GGA-PBEsol predicts that Si3Ge3N8 [Cc] has a mh* (harmonic average over directions) of 1.477 mₑ.

HSE06 hybrid DFT gives In4Se3S [P3m1] a theoretical band-gap energy of 1.2 eV.

SevenNet-0 (machine-learned potential) gives MnFe2Co [C2/m] (remark: doubtful: it relaxed to a cell whose proportions differ from the given one's by over 8%; without LO-TO splitting) a highest phonon wavenumber at q = 0 (without LO–TO splitting) of 359 cm-1.

DFT-LDA predicts that antifluorite K2Se [Fm-3m] has an average electron effective mass of 0.30 mₑ.

GW (G₀W₀@PBE) predicts that CsLiI2 [P-3m1] has a theoretical band-gap energy of 5.1 eV.

MACE-MPA-0 (machine-learned potential) gives Sc2InGaO6 [R3] (+1% (0001) biaxial strain) an E_strained − E_unstrained of 2.443 meV per atom and a mean in-plane stress (negative in compression) of 3.269 GPa.

MACE-MPA-0 (machine-learned potential) gives KLiTa2O6 [Pmm2] (remark: without LO-TO splitting) a highest phonon wavenumber at q = 0 (without LO–TO splitting) of 836 cm-1.

GGA-PBE gives W3MoSi8 [C2/m] (+3% (010) biaxial strain) a theoretical band-gap energy of 0.0 eV.

GGA-PBEsol gives V2NbCN2 [Pm] an average distance from the V site to its first coordination shell of 2.002 angstrom.

GGA-PBE gives an atomically thin sheet of PbGeCTe (isotropic in-plane strain of -1%) (remark: doubtful) a vacuum work function of 3.1 eV.

GGA-PBEsol predicts that BeZnSe2 [P3m1] (sheared by +3% between the [1-100] and [0001] axes) has an E_strained − E_unstrained of 1.714 meV per atom and a σ_shear of 0.929 GPa.

MACE-MPA-0 (machine-learned potential) gives TaZrCu [I4mm] a shear modulus (VRH average) of 30.53 GPa, a VRH Young's modulus of 84.50 GPa, a c11 of 166.9 GPa, a c12 of 83.81 GPa, a c13 of 111.7 GPa and a c33 of 143.7 GPa.